[HSE06] an O vacancy with added 2 F near the interface of amorphous Al2O3 on amorphous InGaZnO4, 1.2 Å into the amorphous Al2O3 from interface 1 (remark: one site in one model; includes a wider rearrangement of the stack; a lower structure may be missing; not checked against measurements): BE (positive if bound) vs. 2 separate interstitial F 4.2 Å into a-Al2O3, EF set at the a-InGaZnO4 VBM = 0.63 eV, E_bind (>0 if bound) with respect to 2 separate F_i at 4.2 Å inside a-Al2O3, EF at the a-InGaZnO4 mid-gap = 0.63 eV, EB (bound if positive) relative to 2 separate interstitial F atoms at 4.2 Å in a-Al2O3, for EF = E_CBM(a-InGaZnO4) = 0.63 eV